Al6Te5Se, nanosheet; r²SCAN; mixing energy relative to isostructural AlTe and AlSe sheets 5.251 meV per atom